Simulation summary

formula; symmetry; functional; lowest zone-center optical phonon frequency (negative if imaginary) [cm⁻¹]
Y3C2Br; P-3m1; optB88-vdW; -52.39